At the DFT-PBEsol level, HgZn4S3Se2 (R3m) shows a calculated smallest direct gap of 0.214 eV.

At the DFT-r2SCAN level, RuRh3 (Pm-3m) shows a volume of 14 Å³/atom.

According to SevenNet-0 (machine-learned potential), Al2 Ga1 In3 Sb6 (Pmm2, orthorhombic) (remark: without LO-TO splitting) has a highest zone-center phonon frequency of 280 cm-1.

At the DFT-r2SCAN level, Sc3MoRu4 (P4/mmm) shows a formation energy of -0.5 eV/atom.